formula, case, functional, shortest bond from adsorbate O to surface Ir [Å], shortest bond from adsorbate C to surface Ir [Å], longest O-C bond length within the adsorbate [Å], O-H bond length within the adsorbate [Å]
COOH adsorbed on Ir(211) with an F precoverage of 12.8 nm⁻², supercell area of 1.09 nm², rev-vdW-DF2, 2.10, 2.01, 1.29, 1.01